EAM (force field) gives FeCo2Ni (space group P4/mmm) a K0 of 161 GPa.
PBE+D3(BJ) predicts that trigonal Ga4TeSe3 (space group P3m1) (pressurized to 1 GPa) has a conduction-band effective mass of 0.08 m0.
PBE gives hexagonal HfLiGa (space group P-6m2) an atomic volume of 17.3 A^3/atom.
MACE-MPA-0 (machine-learned potential) gives rhombohedral Li2TiWO6 (space group R3) a K0 of 103 GPa.